Calculated properties

With PBE+D3(BJ), we obtain for Br₆Cl₂HfZr (P1) a cell volume per atom of 31.2 A^3/atom.